First-principles data

compound & case & theory & remark & silicon-chlorine distance in the activated complex (bond being broken) [Å] & absolute value of the transition-state imaginary frequency, frozen slab [1/cm] & total net Bader charge of the adsorbed species in the TS geometry [e] & ΔZPE‡ (forward) [eV] \\
\hline
SiClF3(ads) → SiF3(ads) + Cl(ads) on HfSi(210) (Si termination, b < c < a setting) & - & rev-vdW-DF2 & - & 2.08 & 74 & -0.30 & -0.02 \\
SiCl4* scission to SiCl3* + Cl* over Ni-terminated δ-phase Ni2Si (100) (lattice axes b < a < c) carrying 5.7 preadsorbed CO per nm² & 1.05 nm² cell & rev-vdW-DF2 & the layer rearranges into a higher form than its reference, and a lower one may exist & 2.12 & 120 & -0.05 & -0.01 \\